the gas-phase reaction BMe2(SiH3) → BMe(SiH3) + Me by r²SCAN-D4//PBE0-D3(BJ) (remark: not checked against measurements) => bond strength as the dissociation enthalpy at T = 298 K 386.6 kJ mol⁻¹
gas-phase reaction Zr(MeCp)Et3 → Zr(MeCp)Et2 + Et by r²SCAN-D4//PBE0-D3(BJ) (remark: not checked against measurements) => bond strength as the dissociation enthalpy at T = 298 K 234.5 kJ mol⁻¹
the gas-phase reaction As(NiPr2)3 → As(NiPr2)2 + NiPr2 by ωB97M(2)//PBE0-D3(BJ) (remark: not checked against measurements) => bond strength as the dissociation enthalpy at T = 298 K 209.7 kJ mol⁻¹
gas-phase reaction GeCl3(dmp) → GeCl3 + dmp, dmp: 3-dimethylaminopropyl by ωB97M-V//PBE0-D3(BJ) (remark: not checked against measurements) => bond strength as the dissociation enthalpy at T = 298 K 332.5 kJ mol⁻¹, ΔG_r at 298 K and 1 bar 268 kJ mol⁻¹, ΔG_r at 500 K and 1 bar 223 kJ mol⁻¹, ΔG_r at 700 K and 1 bar 178 kJ mol⁻¹